According to r2SCAN, NiRh3Si4 (No. 146) has a B_0 of 233 GPa.
At the r2SCAN level, Nd2Te3O12 (No. 15) shows a B_0 of 84 GPa.